Simulation summary

Compound & Case & Method & Remark & Result \\
\hline
interstitial H near the interface of amorphous La2O3 on amorphous SiO2 & 2.4 Å into the amorphous SiO2 from interface 1, bonded to 1 O at charge +1, bonded to 1 Si at charge -1 & r²SCAN & one site in one model; a metastable level in HSE06; includes a wider rearrangement of the stack; not converged with the cell's size; the same calculation in HSE06 missed its lab check & transition level above valence band of amorphous La2O3 (0/-1) 1.01 eV \\
an O vacancy near the interface of amorphous La2O3 on amorphous HfO2 & 0.4 Å into the amorphous La2O3 from interface 2, at a site bonded to 1 Hf + 3 La & HISS & one site in one model; the defect moves or rebonds away from this site; a lower structure may be missing; the same calculation in HSE06 missed its lab check & transition level above valence band of amorphous La2O3 (+2/+1) 3.79 eV \\